DFT results

Ba5Mo2O10 (010) (Cc, No. 9), terminated by half a plane of Ba4O2 over O, from the bulk band edges by r²SCAN+U -> IP 2.81 eV
AlO6Sc3 (21-34) (R-3, No. 148), terminated by ScO over ScO2, from the bulk band edges by HSE06 -> IP 7.01 eV
spinel MgSc2Se4 (111), terminated by half a plane of Sc over Mg, from the bulk band edges by r2SCAN -> IP 5.43 eV
cubic O3SrZr (100) (Pm-3m, No. 221), terminated by SrO over ZrO2, from the bulk band edges by r2SCAN -> IP 4.79 eV
Nb3O24P6Zr (10-14) (R3, No. 146), terminated by ZrNbO4 over O, from the bulk band edges by r2SCAN -> IP 4.61 eV
B2 BaSe (110), terminated by BaSe over BaSe, from the bulk band edges by HSE06 -> IP 4.32 eV; vs experiment: BaSe (cubic, Fm-3m): ionisation energy 4.7 eV (298 K, photoelectric threshold)
Tl3SbS4 (P-1), (001) surface, ending in Tl over S, from the bulk band edges by r²SCAN+rVV10 -> IP 5.00 eV
AsO8Sc2V (101) (I-4m2, No. 119), terminated by Sc over 2 O, O and OAs, from the bulk band edges by HSE06 -> IP 7.78 eV